Simulation summary

MACE-MPA-0 (machine-learned potential) gives rhombohedral As4Ga7Sb3 (R3m) a formation energy of -0.24 eV atom⁻¹.

HSE06 gives Li2RuZnC6N6 (Fm-3m) a density of 1.883 g/cc, a mean nearest-neighbour distance of 1.605 angstrom, an a-axis length of 10.59 angstrom and an average nearest-neighbor distance at the 24-coordinate Li site of 3.789 angstrom.